N substituting for O, with H added, near the a-HfO₂/a-InGaZn₄O₇ interface, 6.7 Å deep in a-InGaZn₄O₇, measured from interface 1; TASK (remark: one site in one model; a metastable level in HSE06; the glass itself may hold the carrier; the passivant doesn't stay bonded at the defect; includes a wider rearrangement of the stack; an unsure charge correction; its depth differs with its charge; the same calculation in HSE06 missed its lab check); transition level above valence band of amorphous InGaZn4O7 (+6/+5) 1.39 eV; transition level above valence band of amorphous InGaZn4O7 (+5/+4) 1.61 eV